{"compound": "low-density amorphous InGaZnO₄ (4.75 g/cm³)", "system": "In atom (bonded to 5 O at 2.09 to 2.12 Å), defect-free, quenched sample 8", "method": "r2SCAN", "remark": "such values missed their lab check, which had only other elements; a learned potential made the glass", "¹¹⁵In quadrupole coupling C_Q (eQV_zz/h) [MHz]": 239, "asymmetry parameter of the nuclear quadrupole interaction": 0.23}